| Crystal | Space group | Case | Theory | Formation energy [eV/atom] | lab value |
|---|---|---|---|---|---|
| K2Ti3F11 | Amm2 | - | r²SCAN+U | -3.53 | - |
| VCrNiAl7 | I4/mmm | no spin | DFT (r2SCAN) | -0.28 | - |
| Y3AgSiS7 | P6_3 | - | hybrid DFT (HSE06) | -1.65 | - |
| Sr2LuTaO6 | Fm-3m | - | DFT (r2SCAN) | -3.43 | - |
| BaThBr6 | Pmma | - | r²SCAN+rVV10 | -2.15 | - |
| Na2SO3 | P-3 | - | DFT (r2SCAN) | -1.81 | formation enthalpy -1090 kJ/mol (trigonal, 298 K) |
| MnIrBeSi | F-43m | - | DFT (r2SCAN) | -0.26 | - |
| ordered Mg0.875Zn0.125 | C2/m | - | DFT (r2SCAN) | 0.02 | - |
| LiLaAs2 | P4/nmm | - | DFT-PBE | -1.04 | - |
| V2Os3Be | P-3m1 | no spin | DFT (r2SCAN) | -0.38 | - |
| FeF2 | Pbca | - | r²SCAN+U | -2.51 | FeF2 (P42/mnm): formation enthalpy -705.8 kJ/mol, or -2.438 eV/atom (298.15 K) |
| CsPtBi | P2_13 | - | DFT (r2SCAN) | -0.39 | - |